Ti6NbN7 [R-3m], -2.25% uniaxial strain along [0001]; PBE; mean density of states in a window of roughly ±0.4 eV centred on E<sub>F</sub> 0.425 states/eV per atom; energy relative to the unstrained structure 6.086 meV atom⁻¹; uniaxial stress σ (positive in tension) -8.536 GPa
L10 PdAu; LAK; mean density of states in a window of roughly ±0.4 eV centred on E<sub>F</sub> 0.573 states/eV per atom
W<sub>3</sub>TaS<sub>2</sub>Se<sub>6</sub> [Pm]; PBE+D3(BJ); mean density of states in a window of roughly ±0.4 eV centred on E<sub>F</sub> 0.242 states/eV per atom
intermetallic Ru<sub>8</sub>CuAl<sub>7</sub> [I4/mmm], +1% biaxial strain in the (001) plane; r²SCAN; mean density of states in a window of roughly ±0.4 eV centred on E<sub>F</sub> 0.806 states/eV per atom; energy relative to the unstrained structure 2.833 meV atom⁻¹; mean in-plane stress (negative in compression) 3.360 GPa
Ta4NiAl11 [C222], +2% biaxial strain in the (001) plane; LDA; mean density of states in a window of roughly ±0.4 eV centred on E<sub>F</sub> 0.387 states/eV per atom; energy relative to the unstrained structure 13.09 meV atom⁻¹; mean in-plane stress (negative in compression) 6.768 GPa
CrN [I4/mmm], +2% uniaxial strain along [001]; r²SCAN+rVV10 (remark: doubtful); mean density of states in a window of roughly ±0.4 eV centred on E<sub>F</sub> 0.141 states/eV per atom
FeNi<sub>3</sub>B<sub>3</sub> (iron nickel boride) [Cc]; PBE; mean density of states in a window of roughly ±0.4 eV centred on E<sub>F</sub> 0.579 states/eV per atom; spin polarization P close to the Fermi level -18.48 %; maximum site-projected spin moment 1.232 μ_B
Ru<sub>2</sub>CoIrSi<sub>8</sub> (ruthenium cobalt iridium silicide) [R-3m]; PBEsol; mean density of states in a window of roughly ±0.4 eV centred on E<sub>F</sub> 0.437 states/eV per atom
Ti<sub>5</sub>Si<sub>3</sub>C [P6<sub>3</sub>/mcm], +1% biaxial strain in the (0001) plane; PBEsol; mean density of states in a window of roughly ±0.4 eV centred on E<sub>F</sub> 0.576 states/eV per atom; energy relative to the unstrained structure 3.098 meV atom⁻¹; mean in-plane stress (negative in compression) 3.842 GPa
Zr2CN [Pmmn]; PBE; mean density of states in a window of roughly ±0.4 eV centred on E<sub>F</sub> 0.231 states/eV per atom
NbW3Se8 [Pmm2], -2% biaxial strain in the (010) plane; r²SCAN (remark: doubtful); mean density of states in a window of roughly ±0.4 eV centred on E<sub>F</sub> 0.265 states/eV per atom
W<sub>3</sub>TiS<sub>5</sub>Se<sub>3</sub> [P3m1]; r²SCAN; mean density of states in a window of roughly ±0.4 eV centred on E<sub>F</sub> 0.165 states/eV per atom